First-principles data

With r2SCAN+rVV10, we obtain for a 5-atom Ru cluster on α-cristobalite SiO2(101) with 4.9 F per nm² (lowest form found, unreacted with the surface) (remark: this method missed its lab check; rests on an intact structure that is metastable against reacting with the surface; the program warned about an electronic state) a binding energy per atom against isolated adatoms (positive if bound) of 2.78 eV, an energy to detach one atom as an isolated adatom of 4.24 eV, an energy per atom relative to the bulk metal of 3.37 eV, a binding energy per atom against free atoms (positive if bound) of 3.30 eV and an energy to split into adsorbed clusters of 3 and 2 atoms of 5.36 eV.
With r2SCAN+rVV10, we obtain for the TiN(100)-supported Ag_6 cluster (bare support) (lowest form found, unreacted with the surface) (remark: this method missed its lab check; a larger cell may hold a lower, longer shape) a binding energy per atom against isolated adatoms (positive if bound) of 0.68 eV, an energy to detach one atom as an isolated adatom of 1.03 eV, an energy per atom relative to the bulk metal of 0.92 eV, a binding energy per atom against free atoms (positive if bound) of 2.25 eV, an energy to split into adsorbed clusters of 4 and 2 atoms of 1.48 eV and an energy to split into adsorbed clusters of 3 and 3 atoms of 1.59 eV.